DFT results

Q: What does RPBE//rev-vdW-DF2 give for the reaction SiH2OH* → SiH2* + OH* on Mo(321)?
A: The transition-state energy relative to the adsorbed reactant is 0.56 eV.

Q: What does rev-vdW-DF2 give for the elementary step Al(CH2CHCH2)I* → Al(CH2CHCH2)* + I* at the Al/Co-terminated (110) surface of CoAl (remark: this method missed its lab check)?
A: The transition-state energy relative to the adsorbed reactant is 0.08 eV.

Q: What does r²SCAN+rVV10//rev-vdW-DF2 give for the carbon-depositing step CCN* → CN* + C* on the (211) face of rhodium (remark: the same calculation in rev-vdW-DF2 missed its lab check; the slab's lower magnetic state isn't used)?
A: The transition-state energy relative to the adsorbed reactant is 0.70 eV.

Task: estimate the optB88-vdW//rev-vdW-DF2 result for splitting of chemisorbed or physisorbed CH2NCH into CH2N* + CH* on aluminum-terminated θ-CuAl2(001) (remark: the same calculation in rev-vdW-DF2 missed its lab check).
Answer: transition-state energy relative to the adsorbed reactant 1.22 eV